Relaxed structures from a DFT study of Si on P's site at the perfect screw dislocation in InP (F-43m)

They can include metastable forms and reference structures, such as a clean host or a free molecule. Learned potentials proposed many of the starting structures, and made any amorphous part.

The defect in the dipole's cell (In288P287Si, charge -1), relaxed in r2SCAN:
576
Lattice="22.1075 -20.4519 2.0873 21.4886 20.4519 -2.0897 0 0 16.707" pbc="T T T"
In 31.321 10.641 -1.021
P 14.405 9.71 -0.787
P 28.895 9.851 -0.795
In 14.396 7.158 -0.7
P 26.492 6.43 -0.603
P 21.65 9.805 -0.568
In 16.808 10.589 -0.632
In 24.059 10.678 -0.612
P 16.808 13.144 -0.597
In 26.461 14.111 -0.638
P 19.253 6.374 -0.542
In 21.66 7.248 -0.522
P 24.051 13.237 -0.539
In 19.209 14.024 -0.506
In 19.283 3.822 -0.384
P 19.191 16.576 -0.342
In 21.586 17.463 -0.323
In 42.382 0.42 0.031
P 21.506 20.009 -0.021
In 6.025 0.501 0.106
In 31.268 0.536 0.215
P 26.754 -3.797 0.403
In 14.699 -3.077 0.41
P 5.92 3.04 0.415
In 29.172 -2.919 0.491
In 37.407 3.741 0.452
P 35.012 2.818 0.639
P 12.347 -4.048 0.737
In 8.328 3.852 0.677
In 12.285 -6.567 0.819
P 8.332 6.418 0.782
P 31.634 -7.212 0.855
In 32.555 7.223 0.921
P 10.752 9.779 1.018
P 32.55 9.789 1.032
In 10.75 7.215 1.131
P 9.837 -7.25 1.184
In 34.035 -6.373 1.243
P 33.997 -3.787 1.346
In 30.134 3.958 1.322
P 30.115 6.495 1.252
In 13.177 10.586 1.256
In 27.692 10.703 1.324
P 13.232 2.887 1.378
P 15.62 6.331 1.424
P 27.695 13.268 1.414
P 11.15 -0.615 1.518
In 18.028 7.2 1.531
In 25.283 7.282 1.489
P 18.023 9.757 1.471
P 25.279 9.842 1.464
In 20.429 10.632 1.523
In 15.584 14 1.475
P 4.945 -3.781 1.643
In 36.433 -3.035 1.643
In 7.343 -2.875 1.563
P 27.744 3.018 1.629
In 15.63 3.775 1.583
P 22.875 6.407 1.573
P 20.42 13.188 1.58
In 22.824 14.064 1.569
P 20.495 2.966 1.736
In 22.897 3.849 1.727
P 22.795 16.617 1.747
P 36.259 -0.489 1.983
In 13.459 0.38 2.001
In 27.709 0.452 1.973
P 18.198 -0.469 2.108
P 25.332 -0.415 2.059
In 20.59 0.421 2.056
In 38.692 0.381 2.092
In 2.39 0.46 2.083
P 7.241 -0.354 2.171
P 20.812 -17.483 2.408
In 23.21 -16.596 2.414
P 23.102 -3.836 2.386
In 18.282 -3.018 2.382
In 25.506 -2.951 2.44
P 15.883 -3.896 2.524
P 38.65 2.922 2.508
In 4.721 3.881 2.522
P 23.185 -14.041 2.565
In 18.327 -13.264 2.607
In 25.592 -13.171 2.643
In 20.735 -9.825 2.613
P 20.728 -7.267 2.556
In 23.135 -6.389 2.563
P 15.918 -14.141 2.714
P 18.327 -10.702 2.668
P 25.593 -10.611 2.669
P 28.007 -7.174 2.718
In 15.893 -6.452 2.665
P 30.464 -3.748 2.701
In 11.037 -3.02 2.696
In 28.001 -9.732 2.811
P 9.555 3.125 2.837
In 33.786 3.763 2.832
In 13.485 -9.861 2.887
P 13.488 -7.305 2.923
In 30.431 -6.32 2.902
P 33.782 6.337 2.956
In 9.488 0.59 3.087
In 31.283 0.587 3.137
In 31.33 10.667 3.157
P 35.289 -7.313 3.311
In 8.627 -6.332 3.317
P 11.987 6.345 3.27
P 31.349 3.127 3.392
In 11.991 3.775 3.391
In 28.904 7.295 3.382
P 14.386 9.756 3.39
P 28.905 9.856 3.391
P 8.664 -3.756 3.515
In 32.841 -3.012 3.53
In 14.397 7.195 3.478
In 16.8 10.604 3.544
In 26.458 14.102 3.532
P 19.244 6.355 3.636
P 26.495 6.439 3.571
P 21.647 9.795 3.609
In 24.055 10.669 3.565
P 16.793 13.161 3.578
P 24.051 13.227 3.636
P 37.683 -3.899 3.705
P 16.854 2.915 3.719
In 26.522 3.88 3.7
In 21.651 7.237 3.653
In 19.199 14.033 3.672
In 40.079 -3.018 3.841
In 3.705 -2.947 3.778
P 24.117 3.006 3.827
In 19.262 3.798 3.796
P 19.171 16.588 3.838
In 21.57 17.472 3.859
P 40.002 -0.469 4.115
P 29.031 -0.352 4.055
In 16.893 0.379 4.133
In 24.183 0.459 4.137
P 14.454 -0.491 4.247
P 3.542 -0.413 4.162
P 21.804 -0.443 4.155
In 35.25 0.375 4.226
In 42.391 0.419 4.164
In 5.912 0.459 4.247
P 21.472 20.019 4.162
P 24.429 -17.447 4.483
In 19.568 -16.653 4.518
P 19.496 -3.875 4.478
In 21.895 -2.989 4.455
In 19.519 -6.429 4.642
P 26.743 -3.78 4.577
In 14.633 -3.036 4.586
P 5.946 3.021 4.594
P 19.552 -14.093 4.68
P 26.805 -14.017 4.738
In 21.959 -13.212 4.659
P 21.956 -10.653 4.704
In 24.367 -9.776 4.744
P 17.116 -7.305 4.737
P 24.361 -7.217 4.671
In 29.146 -2.873 4.659
P 32.94 -0.611 4.718
In 37.422 3.77 4.651
In 14.709 -13.289 4.838
In 17.118 -9.862 4.771
In 26.773 -6.338 4.772
In 29.213 -13.164 4.924
P 14.713 -10.732 4.93
P 29.211 -10.61 4.916
P 12.192 -3.779 4.887
P 35.025 2.886 4.853
In 8.328 3.966 4.899
P 31.638 -7.245 5.036
In 12.23 -6.374 4.989
P 8.318 6.498 4.972
In 32.543 7.208 5.091
In 31.633 -9.801 5.152
P 10.754 9.79 5.197
P 32.545 9.777 5.2
In 10.757 7.23 5.306
P 9.832 -7.215 5.366
In 34.086 -6.558 5.41
P 30.121 6.425 5.438
P 34.142 -4.042 5.495
In 30.124 3.856 5.545
In 13.175 10.595 5.47
In 27.679 10.708 5.496
P 13.214 2.826 5.589
P 15.611 6.311 5.592
P 18.02 9.753 5.64
P 25.272 9.834 5.642
P 27.676 13.262 5.595
In 7.367 -2.921 5.714
P 22.869 6.406 5.748
In 18.02 7.193 5.705
In 25.277 7.274 5.666
In 20.428 10.632 5.696
P 20.424 13.19 5.75
In 15.58 13.993 5.67
In 22.83 14.07 5.741
P 4.954 -3.797 5.813
In 36.495 -3.076 5.818
P 27.713 3.038 5.806
In 15.615 3.747 5.769
P 20.495 2.964 5.907
In 22.897 3.851 5.897
P 22.808 16.626 5.913
In 9.464 0.553 6.039
In 27.821 0.495 6.121
P 18.19 -0.483 6.203
P 36.562 -0.536 6.182
P 25.413 -0.394 6.234
In 20.572 0.416 6.192
P 7.125 -0.414 6.299
In 38.894 0.395 6.273
In 2.374 0.457 6.294
In 13.355 0.343 6.434
In 18.266 -3.027 6.54
P 20.805 -17.488 6.577
In 23.203 -16.605 6.583
P 23.113 -3.827 6.572
In 25.516 -2.932 6.627
P 23.183 -14.049 6.738
P 20.733 -7.261 6.74
In 23.141 -6.382 6.745
P 15.87 -3.913 6.656
P 38.683 2.924 6.683
In 4.715 3.878 6.671
In 18.333 -13.252 6.787
In 25.59 -13.174 6.82
P 25.584 -10.618 6.844
In 20.739 -9.819 6.794
In 15.888 -6.467 6.823
P 30.413 -3.791 6.845
P 15.926 -14.12 6.907
P 18.331 -10.692 6.853
P 27.991 -7.202 6.888
In 13.478 -9.87 7.023
In 27.998 -9.758 6.983
P 13.475 -7.31 7.018
P 32.932 -0.602 6.985
P 9.544 2.987 6.967
In 33.728 3.769 7.045
In 30.408 -6.347 7.068
In 11.042 -3.129 7.129
P 33.764 6.343 7.138
In 31.321 10.643 7.332
P 11.971 6.339 7.443
In 8.605 -6.351 7.509
In 32.844 -3.12 7.466
In 11.942 3.774 7.543
In 28.889 7.308 7.524
P 35.277 -7.305 7.565
P 11.151 -0.613 7.611
P 31.329 2.985 7.603
P 14.402 9.716 7.561
P 28.892 9.859 7.555
P 8.614 -3.792 7.73
P 26.489 6.433 7.747
In 14.395 7.163 7.651
In 16.806 10.592 7.721
In 24.059 10.679 7.742
In 26.46 14.112 7.717
P 19.253 6.374 7.813
In 21.66 7.248 7.833
P 21.65 9.805 7.787
P 16.805 13.146 7.756
P 24.051 13.238 7.816
In 19.206 14.025 7.847
P 37.671 -3.909 7.926
In 3.72 -2.935 7.946
P 16.887 2.931 7.9
In 26.507 3.873 7.901
In 40.065 -3.024 8.037
P 24.101 3.003 8.003
In 19.283 3.821 7.971
P 19.188 16.577 8.011
In 21.584 17.463 8.03
In 35.146 0.333 8.157
P 3.626 -0.396 8.338
P 21.761 -0.438 8.319
P 28.916 -0.421 8.271
In 17.101 0.403 8.306
In 24.156 0.452 8.274
P 21.503 20.009 8.329
P 14.769 -0.535 8.399
P 40.007 -0.48 8.367
In 42.382 0.418 8.376
In 6.025 0.5 8.46
In 21.876 -2.984 8.626
In 31.255 0.559 8.601
P 24.42 -17.446 8.659
In 19.587 -16.637 8.698
P 19.474 -3.868 8.651
In 21.966 -13.211 8.833
P 24.359 -7.226 8.849
In 19.506 -6.424 8.818
P 26.743 -3.802 8.754
In 14.699 -3.077 8.764
P 5.92 3.039 8.769
In 37.401 3.739 8.812
P 19.561 -14.084 8.856
P 26.806 -14.017 8.914
P 21.959 -10.655 8.88
In 24.367 -9.782 8.922
P 17.097 -7.294 8.916
In 26.769 -6.353 8.949
In 29.161 -2.929 8.865
In 14.692 -13.267 9.021
In 17.103 -9.855 8.95
P 35.002 2.823 8.998
In 8.328 3.851 9.031
In 29.208 -13.144 9.133
P 14.687 -10.699 9.107
P 29.215 -10.592 9.106
P 12.347 -4.048 9.091
P 8.331 6.416 9.135
P 31.632 -7.222 9.21
In 12.285 -6.566 9.173
In 31.643 -9.784 9.333
In 32.553 7.226 9.278
P 10.751 9.776 9.372
P 32.551 9.792 9.384
P 9.837 -7.248 9.537
In 10.749 7.214 9.485
In 34.029 -6.368 9.596
P 30.107 6.517 9.596
In 13.176 10.587 9.607
P 33.985 -3.79 9.705
P 13.232 2.888 9.732
In 30.114 3.983 9.658
In 27.693 10.704 9.68
P 15.619 6.334 9.776
In 25.284 7.282 9.843
P 18.021 9.759 9.825
P 25.279 9.842 9.818
P 27.695 13.268 9.769
In 15.577 14.006 9.828
In 7.342 -2.875 9.917
P 11.151 -0.614 9.873
In 15.63 3.777 9.936
P 22.876 6.406 9.927
In 18.028 7.202 9.885
In 20.428 10.634 9.877
P 20.417 13.19 9.934
In 22.822 14.065 9.924
P 4.944 -3.781 9.998
In 36.422 -3.027 9.994
P 27.735 3.02 9.975
P 20.496 2.965 10.09
In 22.898 3.848 10.082
P 22.792 16.618 10.101
P 36.288 -0.484 10.322
In 27.69 0.451 10.311
P 25.315 -0.42 10.402
In 13.46 0.381 10.355
In 20.592 0.42 10.41
In 38.704 0.384 10.438
In 2.388 0.458 10.436
P 18.199 -0.469 10.462
P 7.239 -0.354 10.526
P 23.097 -3.839 10.738
In 18.282 -3.018 10.736
P 20.81 -17.486 10.76
In 23.207 -16.599 10.766
In 25.501 -2.953 10.794
P 23.181 -14.045 10.918
P 20.725 -7.269 10.91
In 23.132 -6.391 10.917
P 15.883 -3.896 10.878
P 38.652 2.924 10.862
In 4.72 3.879 10.875
In 18.324 -13.266 10.962
In 25.588 -13.176 10.996
P 18.325 -10.704 11.022
P 25.587 -10.618 11.022
In 20.733 -9.827 10.967
In 15.893 -6.451 11.018
P 30.459 -3.775 11.032
In 11.038 -3.02 11.05
P 15.916 -14.143 11.069
P 27.997 -7.188 11.07
In 13.485 -9.86 11.241
In 27.995 -9.741 11.165
P 9.555 3.125 11.191
In 33.78 3.761 11.211
P 13.489 -7.304 11.275
In 30.418 -6.328 11.251
P 33.783 6.34 11.309
In 9.487 0.59 11.441
In 31.284 0.627 11.539
In 31.331 10.668 11.511
P 11.986 6.345 11.625
P 35.285 -7.314 11.662
In 8.627 -6.331 11.671
P 31.324 3.169 11.721
In 11.99 3.775 11.745
In 28.906 7.295 11.74
P 14.385 9.757 11.743
P 28.906 9.856 11.746
In 14.397 7.196 11.831
P 8.664 -3.756 11.869
In 32.833 -2.942 11.876
P 26.497 6.439 11.925
In 16.798 10.608 11.897
In 24.056 10.669 11.919
P 16.789 13.165 11.93
In 26.458 14.1 11.887
P 19.245 6.356 11.989
In 21.652 7.237 12.007
P 21.647 9.795 11.962
P 24.05 13.227 11.989
In 19.195 14.037 12.026
P 37.677 -3.894 12.056
In 3.702 -2.948 12.132
P 16.855 2.916 12.072
In 26.524 3.88 12.053
In 40.072 -3.015 12.193
P 24.119 3.005 12.182
In 19.264 3.798 12.151
P 19.167 16.592 12.192
In 21.566 17.474 12.214
P 28.999 -0.344 12.384
P 40.006 -0.465 12.468
P 3.538 -0.413 12.516
P 21.805 -0.443 12.51
In 16.895 0.379 12.487
In 42.392 0.42 12.517
In 24.185 0.457 12.489
P 21.467 20.021 12.519
P 14.456 -0.49 12.601
In 35.227 0.347 12.567
In 5.909 0.458 12.601
P 24.428 -17.449 12.835
P 19.497 -3.875 12.833
In 21.897 -2.989 12.809
In 19.568 -16.651 12.871
P 26.745 -3.781 12.927
In 14.634 -3.035 12.939
P 5.945 3.02 12.948
P 19.554 -14.091 13.034
In 21.959 -13.212 13.012
P 24.36 -7.219 13.025
In 19.52 -6.428 12.996
In 29.152 -2.865 12.978
In 37.427 3.783 13.006
P 26.803 -14.019 13.091
P 21.956 -10.652 13.057
In 17.119 -9.86 13.125
In 24.366 -9.777 13.097
P 17.116 -7.303 13.091
In 26.771 -6.338 13.123
Si 32.92 -0.598 13.057
In 14.709 -13.286 13.195
P 12.193 -3.778 13.24
P 35.049 2.888 13.209
In 29.211 -13.167 13.277
P 14.715 -10.729 13.283
P 29.21 -10.614 13.269
In 12.231 -6.373 13.342
In 8.327 3.966 13.253
P 8.317 6.497 13.326
P 31.64 -7.248 13.385
In 32.547 7.208 13.445
In 31.631 -9.801 13.505
P 10.754 9.79 13.552
P 32.547 9.777 13.554
P 9.832 -7.215 13.72
In 10.756 7.23 13.66
In 34.093 -6.564 13.773
P 34.151 -4.064 13.836
P 30.126 6.422 13.796
In 13.178 10.586 13.83
P 13.214 2.826 13.943
In 30.129 3.85 13.902
P 15.611 6.311 13.946
In 27.681 10.704 13.853
P 27.677 13.259 13.949
In 25.28 7.272 14.021
P 18.019 9.754 13.992
P 25.274 9.832 13.996
In 20.427 10.632 14.049
In 15.581 13.994 14.026
In 7.366 -2.922 14.068
In 15.616 3.747 14.122
P 22.871 6.405 14.102
In 18.02 7.194 14.058
P 20.423 13.191 14.101
In 22.829 14.07 14.094
P 4.953 -3.797 14.167
In 36.483 -3.071 14.173
P 27.716 3.04 14.162
P 20.499 2.965 14.262
In 22.901 3.85 14.252
P 22.807 16.627 14.265
In 9.463 0.552 14.393
P 36.585 -0.53 14.53
In 20.577 0.417 14.548
In 27.817 0.495 14.459
P 18.194 -0.482 14.558
P 25.412 -0.394 14.593
In 38.903 0.396 14.633
In 2.371 0.458 14.649
P 7.124 -0.415 14.652
In 13.355 0.343 14.787
P 20.807 -17.486 14.93
In 23.204 -16.604 14.936
P 23.117 -3.825 14.927
In 18.268 -3.026 14.894
P 15.871 -3.911 15.009
In 25.523 -2.933 14.976
P 38.692 2.928 15.035
In 4.715 3.88 15.025
P 23.185 -14.047 15.092
In 18.339 -13.244 15.141
In 20.743 -9.814 15.148
P 20.735 -7.257 15.095
In 23.144 -6.38 15.098
In 25.591 -13.172 15.174
P 18.335 -10.685 15.207
P 25.586 -10.616 15.197
P 27.993 -7.2 15.239
In 15.889 -6.466 15.177
P 30.418 -3.787 15.184
P 15.935 -14.107 15.261
In 27.999 -9.757 15.335
P 9.544 2.987 15.321
In 13.479 -9.869 15.376
P 13.476 -7.309 15.372
In 30.41 -6.342 15.411
P 32.952 -0.614 15.379
In 33.752 3.765 15.381
In 11.042 -3.13 15.482
P 33.768 6.341 15.492
In 32.857 -3.128 15.798
P 11.971 6.338 15.797
P 35.283 -7.318 15.927
In 8.606 -6.352 15.863
In 11.942 3.774 15.897
In 28.896 7.297 15.886
P 11.15 -0.614 15.963
P 31.348 2.978 15.963
P 8.613 -3.793 16.083
P 37.674 -3.907 16.279
In 3.72 -2.934 16.299
P 16.887 2.931 16.253
In 26.514 3.871 16.259
In 40.064 -3.021 16.394
P 24.107 3.003 16.36
In 35.152 0.322 16.496
P 28.918 -0.412 16.626
In 24.165 0.453 16.636
P 40.006 -0.478 16.735
P 3.626 -0.395 16.691
P 21.768 -0.435 16.677
In 17.101 0.403 16.659
P 14.769 -0.536 16.752
P 24.42 -17.444 17.013
P 19.477 -3.866 17.005
In 21.88 -2.982 16.98
In 19.592 -16.632 17.052
P 19.567 -14.079 17.209
In 21.971 -13.206 17.187
P 21.963 -10.65 17.234
P 24.364 -7.222 17.204
In 19.508 -6.422 17.172
P 26.808 -14.014 17.268
In 17.105 -9.853 17.304
In 24.372 -9.777 17.276
P 17.099 -7.292 17.271
In 26.776 -6.35 17.299
In 14.694 -13.265 17.373
In 29.21 -13.141 17.487
P 14.688 -10.697 17.462
P 29.217 -10.587 17.459
In 31.644 -9.778 17.686
